When the recoil ejection of OH from the surface of monoclinic HfO2(-111) hydroxylated with 2.3 nm⁻² terminal OH and 2.3 nm⁻² bridging OH (single trajectory, recoil energy 8.009 eV, whole OH group kicked along the outward surface normal, 2 O–Hf bonds to the surface, group's O atom 1.22 Å below the topmost atom, 1.31 nm² cell, 0 K) is calculated with r²SCAN molecular dynamics, the mag. moment on the OH (atomic spheres, 64.92 fs) is 0.48 μ_B.